Q: What does rev-vdW-DF2 give for Al(CH3CH(CH2)CH3)2(Me-amd)/RuAl(110) (Al/Ru-terminated) (Me-amd: N,N'-dimethylacetamidinate)?
A: The ΔZPVE on adsorption is -0.08 eV, the sum of net atomic Bader charges over the adsorbate is -0.21 e, the work-function difference between the surface with and without the adsorbate, one adsorbate per 1.77 nm² is -1.08 eV and the largest harmonic frequency of the adsorbed species is 3071 1/cm.